{"formula": "Mn3Ga", "sg": "Fm-3m, cubic", "xc": "r²SCAN+rVV10", "remark": "not the ground state", "density of states within about 0.2 eV of the Fermi level [states/eV per atom]": 0.917, "mean Fermi velocity [10⁵ m/s]": 3.444, "spin polarisation near the Fermi level [%]": -57.46, "largest spin moment on one atom [μB]": 3.856, "expt.": "Mn3Ga (D0_22, I4/mmm): ordered moment 3.29 μB (for Mn, 2b site, total magnitude, tilted 21 deg from c-axis, neutron diffraction)"}
{"formula": "ordered Zr0.5Ti0.5Se2", "sg": "P2/m, monoclinic", "case": "ε_biax = -3% in the (100) plane", "xc": "HSE06+D3(BJ)", "density of states within about 0.2 eV of the Fermi level [states/eV per atom]": 0.115, "energy relative to the unstrained cell [meV/atom]": 19.44, "mean in-plane stress, positive in tension [GPa]": -4.710}
{"formula": "LaPt4Ag", "sg": "P-6m2", "xc": "SG4", "density of states within about 0.2 eV of the Fermi level [states/eV per atom]": 0.716}
{"formula": "LaNiSb2", "sg": "P4/nmm, tetragonal", "case": "ε_biax = +1% in the (110) plane", "xc": "r²SCAN+SOC", "density of states within about 0.2 eV of the Fermi level [states/eV per atom]": 0.630, "energy relative to the unstrained cell [meV/atom]": 1.798, "mean in-plane stress, positive in tension [GPa]": 1.143}
{"formula": "ZrTe2", "sg": "R-3m, rhombohedral", "case": "under biaxial strain of +1% in the (0001) plane, other dimensions fixed", "xc": "BEEF-vdW", "density of states within about 0.2 eV of the Fermi level [states/eV per atom]": 0.279, "mean Fermi velocity [10⁵ m/s]": 3.953, "energy relative to the unstrained cell [meV/atom]": 0.946, "mean in-plane stress, positive in tension [GPa]": 0.604}
{"formula": "Ti2CSn", "sg": "R-3m, rhombohedral", "xc": "DFT-PBEsol", "density of states within about 0.2 eV of the Fermi level [states/eV per atom]": 0.587, "mean Fermi velocity [10⁵ m/s]": 3.922, "Drude plasma energy (mean over directions) [eV]": 4.454, "Drude plasma energy (in the basal plane) [eV]": 4.864, "Drude plasma energy (along c) [eV]": 3.493, "resistivity times mean free path, ρλ (mean over directions) [10⁻¹⁶ Ω m²]": 11.98}
{"formula": "BaPtZnIn", "sg": "R3m, rhombohedral", "case": "under uniaxial strain of +1.5% in the [0001] direction", "xc": "HSE12s+SOC", "density of states within about 0.2 eV of the Fermi level [states/eV per atom]": 0.450, "mean Fermi velocity [10⁵ m/s]": 5.184}
{"formula": "Ti3Mo2", "sg": "R-3m", "xc": "HISS", "density of states within about 0.2 eV of the Fermi level [states/eV per atom]": 0.579}
{"formula": "Ag5Sn2", "sg": "P4/mmm, tetragonal", "xc": "DFT-HSE06", "density of states within about 0.2 eV of the Fermi level [states/eV per atom]": 0.276}
{"formula": "MnPd2Pb", "sg": "Fm-3m", "case": "+2.4% biaxial strain in the (001) plane", "xc": "AM05", "density of states within about 0.2 eV of the Fermi level [states/eV per atom]": 0.517, "mean Fermi velocity [10⁵ m/s]": 5.843, "spin polarisation near the Fermi level [%]": -16.41, "largest spin moment on one atom [μB]": 3.873, "mean in-plane stress, positive in tension [GPa]": 1.091}
{"formula": "HfRh2Fe", "sg": "P4/mmm, tetragonal", "xc": "DFT-r2SCAN", "remark": "not the ground state", "density of states within about 0.2 eV of the Fermi level [states/eV per atom]": 0.637, "mean Fermi velocity [10⁵ m/s]": 3.566, "spin polarisation near the Fermi level [%]": -83.76, "largest spin moment on one atom [μB]": 3.328}
{"formula": "MgSn5", "sg": "Cmmm, orthorhombic", "xc": "AM05", "density of states within about 0.2 eV of the Fermi level [states/eV per atom]": 0.459}